DFT results

Within r2SCAN on r2SCAN+rVV10 geometries, a C atom (in C16H41HfN4; bonded to 3 H and C; one of 8 alike) of reacted Hf(NEt2)4 (turned into C16H41HfN4 (with H from the slab, on O)) on Si(100)-2×1 surface saturated with H–Si–Si–OH dimers, all oriented the same way within a row (coverage 0.42 per nm²) (remark: the surface is metastable, as it has a lower form; other products may be lower) is found to have a Q<sub>Bader</sub> of C (ground state) of 0.06 e, a final-state partial charge on C from Bader analysis, including the charge of the core hole of -1.07 e, an increase in the adsorbate's Bader electron population with the core hole (an overestimate of the charge transfer) of 0.10 and a range of initial-state C 1s core-level shifts among like atoms (max − min) of 0.53 eV. Within r2SCAN on r2SCAN+rVV10 geometries, a C atom (in CHO2; bonded to H and 2 O) of reacted HCOOH (split into CHO2 (on Ga) and H (on O)) on bare (010) face of beta-Ga<sub>2</sub>O<sub>3</sub> (coverage 0.73 per nm²) (remark: the surface is metastable, as it has a lower form; other products may be lower; less sure, as electrons probably drifted into a level that the hole pulls down) is found to have a final-state partial charge on C from Bader analysis, including the charge of the core hole of 0.53 e and an increase in the adsorbate's Bader electron population with the core hole (an overestimate of the charge transfer) of 0.43. A C atom (bonded to 3 H and O; one of 4 alike) of intact adsorbed Sn(OMe)4 on bare (111)-oriented copper surface (coverage 1.14 per nm²) was studied in r2SCAN on r2SCAN+rVV10 geometries (remark: partly dissociated, with a bond stretched by over 18%), where its Q<sub>Bader</sub> of C (ground state) equals 0.52 e and its range of initial-state C 1s core-level shifts among like atoms (max − min) equals 0.19 eV. Within r2SCAN on r2SCAN+rVV10 geometries, a C atom (in C6O5W; bonded to O and W; one of 4 alike) of reacted W(CO)6 (split into C6O5W (on Ga and N) and O (on Ga)) on bare GaN(10-10) (coverage 1.01 per nm²) (remark: other products may be lower) is found to have a Q<sub>Bader</sub> of C (ground state) of 0.91 e and a range of initial-state C 1s core-level shifts among like atoms (max − min) of 0.67 eV. Within r2SCAN on r2SCAN+rVV10 geometries, a C atom (bonded to 3 H and Si; one of 3 alike) of intact adsorbed SiMe3Cl on HfO<sub>2</sub>(-111) (monoclinic, hydroxylated, 2.3 terminal OH + 2.3 bridging OH + 2.3 H<sub>2</sub>O per nm²) (coverage 0.76 per nm²) is found to have a Q<sub>Bader</sub> of C (ground state) of -0.73 e, a final-state partial charge on C from Bader analysis, including the charge of the core hole of -1.39 e, an increase in the adsorbate's Bader electron population with the core hole (an overestimate of the charge transfer) of 0.06 and a range of initial-state C 1s core-level shifts among like atoms (max − min) of 0.28 eV. Within r2SCAN on r2SCAN+rVV10 geometries, a C atom (in C6H18N3Zr; bonded to 3 H and C; one of 2 alike) of the adsorbed product of the step O-Zr(NEtMe)3* + NH3 → O-Zr(NH2)(NEtMe)2* + HNEtMe (earlier: Zr(NEtMe)4 binds at O-H and loses NEtMe as HNEtMe) on α-cristobalite SiO2(101) with 4.9 single silanols per nm² (coverage 0.61 per nm²) (remark: the product may have lower forms) is found to have a Q<sub>Bader</sub> of C (ground state) of 0.07 e, a final-state partial charge on C from Bader analysis, including the charge of the core hole of -1.07 e, an increase in the adsorbate's Bader electron population with the core hole (an overestimate of the charge transfer) of 0.05 and a range of initial-state C 1s core-level shifts among like atoms (max − min) of 0.23 eV. Within r2SCAN on r2SCAN+rVV10 geometries, a C atom (in a molecule with no bond to the surface; bonded to 3 H and C; one of 4 alike) of intact adsorbed SiH3(NiPr2) on bare (111)-oriented rhodium surface (coverage 1.01 per nm²) (remark: at best metastable, as a reacted form is lower) is found to have a Q<sub>Bader</sub> of C (ground state) of -0.03 e, a final-state partial charge on C from Bader analysis, including the charge of the core hole of -1.11 e, an increase in the adsorbate's Bader electron population with the core hole (an overestimate of the charge transfer) of 0.33 and a range of initial-state C 1s core-level shifts among like atoms (max − min) of 0.21 eV. A C atom (bonded to H and 2 C, and to La of the surface) of intact adsorbed hexafluoroacetylacetone (enol) on clean h-La<sub>2</sub>O<sub>3</sub>(0001) surface (coverage 0.83 per nm²) was studied in r2SCAN on r2SCAN+rVV10 geometries (remark: a little less sure, as it converged slowly), where its final-state partial charge on C from Bader analysis, including the charge of the core hole equals -1.23 e and its increase in the adsorbate's Bader electron population with the core hole (an overestimate of the charge transfer) equals 0.22. A C atom (bonded to H, O and C) of intact adsorbed MeCHO on hydroxylated anatase TiO<sub>2</sub>(001) surface (4.7 terminal OH/nm²) (coverage 0.78 per nm²) was studied in r2SCAN on r2SCAN+rVV10 geometries (remark: the real surface's full reconstruction is left out; at best metastable, as a reacted form is lower), where its Q<sub>Bader</sub> of C (ground state) equals 0.94 e. Within r2SCAN on r2SCAN+rVV10 geometries, a C atom (bonded to 3 H and C) of intact adsorbed EtSH on bare Pt(111) (coverage 0.94 per nm²) is found to have a Q<sub>Bader</sub> of C (ground state) of 0.01 e, a final-state partial charge on C from Bader analysis, including the charge of the core hole of -1.10 e and an increase in the adsorbate's Bader electron population with the core hole (an overestimate of the charge transfer) of 0.39. Within r2SCAN on r2SCAN+rVV10 geometries, a C atom (bonded to 3 H and C) of intact adsorbed Si(nPr)Cl3 on bare W(110) (coverage 0.88 per nm²) (remark: at best metastable, as a reacted form is lower) is found to have a Q<sub>Bader</sub> of C (ground state) of 0.01 e, a final-state partial charge on C from Bader analysis, including the charge of the core hole of -1.12 e and an increase in the adsorbate's Bader electron population with the core hole (an overestimate of the charge transfer) of 0.35. A C atom (bonded to 3 H and C; one of 2 alike) of intact adsorbed acetylacetone (enol) on clean hexagonal 4H-SiC(11-20) (coverage 0.93 per nm²) was studied in r2SCAN on r2SCAN+rVV10 geometries (remark: at best metastable, as a reacted form is lower), where its Q<sub>Bader</sub> of C (ground state) equals 0.01 e, its final-state partial charge on C from Bader analysis, including the charge of the core hole equals -1.11 e, its increase in the adsorbate's Bader electron population with the core hole (an overestimate of the charge transfer) equals 0.33 and its range of initial-state C 1s core-level shifts among like atoms (max − min) equals 0.17 eV. A C atom (in C5H5Co; bonded to H, 2 C and Co; one of 5 alike) of the adsorbed product of the step CoCp2 → Co(C5H5)* + C5H5* on bare Mo(110) (coverage 0.89 per nm²) was studied in r2SCAN on r2SCAN+rVV10 geometries (remark: the product may have lower forms), where its Q<sub>Bader</sub> of C (ground state) equals -0.14 e, its final-state partial charge on C from Bader analysis, including the charge of the core hole equals -1.24 e, its increase in the adsorbate's Bader electron population with the core hole (an overestimate of the charge transfer) equals 0.78 and its range of initial-state C 1s core-level shifts among like atoms (max − min) equals 0.06 eV. Within r2SCAN on r2SCAN+rVV10 geometries, a C atom (bonded to H, 2 C and Ru; C-C 1.42 Å, C-Ru 2.20 Å; one of 6 alike) of intact adsorbed (benzene)(1,3-cyclohexadiene)ruthenium on bare Co(0001) (coverage 1.19 per nm²) (remark: partly dissociated, with a bond stretched by over 18%) is found to have a Q<sub>Bader</sub> of C (ground state) of -0.04 e and a range of initial-state C 1s core-level shifts among like atoms (max − min) of 0.20 eV. A C atom (bonded to H, 2 C and Ru; one of 5 alike) of intact adsorbed (benzene)(1,3-cyclohexadiene)ruthenium on bare (0001)-oriented ruthenium surface (coverage 0.99 per nm²) was studied in r2SCAN on r2SCAN+rVV10 geometries (remark: partly dissociated, with a bond stretched by over 18%), where its Q<sub>Bader</sub> of C (ground state) equals -0.06 e and its range of initial-state C 1s core-level shifts among like atoms (max − min) equals 0.37 eV. A C atom (in C12H31MoN4; bonded to N and 3 C; one of 2 alike) of reacted Mo(NtBu)2(NMe2)2 (turned into C12H31MoN4 (with H from the slab, on O)) on amorphous Al2O3 with 7.2 OH per nm² (coverage 0.45 per nm²) was studied in r2SCAN on r2SCAN+rVV10 geometries (remark: one small patch, and a learned potential made the glass; the surface is metastable, as it has a lower form; other products may be lower), where its Q<sub>Bader</sub> of C (ground state) equals 0.44 e, its final-state partial charge on C from Bader analysis, including the charge of the core hole equals -0.68 e, its increase in the adsorbate's Bader electron population with the core hole (an overestimate of the charge transfer) equals 0.08 and its range of initial-state C 1s core-level shifts among like atoms (max − min) equals 0.05 eV.